Simulation summary

compound; case; theory; remark; electric quadrupole coupling constant C_Q of the O-17 nucleus [MHz]
InGaZnO4 (amorphous, low density, 4.75 g/cm³); "O atom (bonded to 2 In and 2 Zn; to 1 In and 2 Zn without the defect; 3.41 Å from the defect) at an O vacancy (charge +2; the missing O was bonded to 3 In; nearest metals In at 2.3 Å, In at 2.5 Å, In at 2.7 Å, Ga at 3.2 Å and Ga at 3.6 Å)"; LAK on r2SCAN geometries; "such values missed their lab check; a learned potential made the glass"; -3.03